DFT results

1. MoVNbO$_{8}$ (No. 8): r²SCAN formation energy -2.47 eV per atom